First-principles data

According to r2SCAN, Mg at the Σ19 (116)[1-10] STGB in bcc Mo (most favorable segregation site, 1 solute per 0.61 nm²) has a d_min(Mg-Mo) at the Mg solute of 2.72 angstrom, a Bader charge of the Mg solute of 1.56 e and a site volume of the Mg solute from Voronoi tessellation of 20.6 Å³.